* LaCuGa₂Al (I4̄m2): HSE06 hybrid DFT computed band gap 0.00 eV
* GaBrI₂ (C2/m), at 1.5 gigapascals: HISS+SOC computed band gap 3.52 eV
* In₄GaPAs₄ (R3m), +4.5% (0001) biaxial strain, out-of-plane dimension fixed: HSE06 hybrid DFT computed band gap 0.16 eV
* In3Ga3AlSb7 (R3m): r2SCAN meta-GGA (remark: doubtful: the gap is so narrow that the bands may be crossed or inverted) computed band gap 0.04 eV
* Ba₂Sb (I4/mmm), -1.5% [110] uniaxial strain: HSE03 computed band gap 0.00 eV
* V₂RhC (R3m): HISS computed band gap 0.00 eV
* Cs₆OTe₂ (P3̄m1): HSE06 hybrid DFT computed band gap 2.61 eV
* Mn₂RuAl₃ (P4/mmm): HSE06 hybrid DFT computed band gap 0.00 eV
* HfZr₃CN₃ (Pm3̄m): BEEF-vdW computed band gap 0.00 eV
* CaLaPd2As2 (P-3m1): MGGAC computed band gap 0.00 eV
* Au₃TaSSe₃ (R3m): DD-r²SCANH computed band gap 1.41 eV
* Sr3Ca3GeO8 (C2/m): HSE06 hybrid DFT computed band gap 3.55 eV
* Lu₂FeZnO₆ (R3̄): HSE06 hybrid DFT (remark: doubtful) computed band gap 3.04 eV
* β-Si₃N₄, +2.25% [0001]/[112̄0] shear strain: vdW-DF3-opt2 computed band gap 4.29 eV [observed: unstrained Si3N4 (amorphous): band gap = 5.0 eV (approximate value)]
* CsMgAgO₂ (Cmme): HSE06 hybrid DFT computed band gap 2.44 eV
* Ba₂TiPbO₆ (Amm2): DFT-LDA computed band gap 0.80 eV